Calculated properties

We ran r2SCAN on BeEu3N2O (P4/mmm) and found that its modulus of rigidity (G) is 54 GPa and its modulus of elasticity is 135 GPa.
We ran r2SCAN on Ba3O9Sc4 (R-3) and found that its formation energy is -3.53 eV/atom.
When SrZn2As2 (I4/mmm) is calculated with HSEsol, the cell volume per atom is 21.3 Å³/atom.
We ran HSE06 on Pt2SSe (P-4m2) and found that its cell volume per atom is 20.1 Å³/atom.